Calculated properties

Q: What does r²SCAN with a full core hole give for an O atom (of a hydroxyl; neighbours Ga at 1.87 Å (which has 5 O), In at 2.18 Å (6 O); H at 0.984 Å; 0.98 Å from the defect) at interstitial H (charge +1; as a hydroxyl; nearest metals Ga at 2.5 Å, Ga at 2.6 Å, In at 2.7 Å, Ga at 2.7 Å and In at 2.9 Å) in amorphous indium gallium oxide with an atomic In:Ga ratio of 1:2 (remark: such values missed their lab check; a learned potential made the glass; includes a lasting rearrangement of the glass)?
A: The shift of the onset of the O K-edge absorption (relative to the same atom without the defect) is 1.17 eV and the shift of the centroid of the O K-edge absorption (relative to the same atom without the defect) is 1.25 eV.